vdW-DF-cx gives Bi2Ge2Te5 (space group P3m1) an exfoliation energy per unit area of 28.8 meV Å⁻². vdW-DF3-opt2 predicts that TaTcO4Cl4 (space group Amm2) has an exfoliation energy per unit area of 11.6 meV Å⁻². r2SCAN+rVV10 predicts that gold indium selenide (AuInSe₂) (space group Pccm) has an exfoliation energy per unit area of 19.1 meV Å⁻². r2SCAN meta-GGA predicts that NbTeSCl₂ (space group Cm) has an exfoliation energy per unit area of 3.4 meV Å⁻².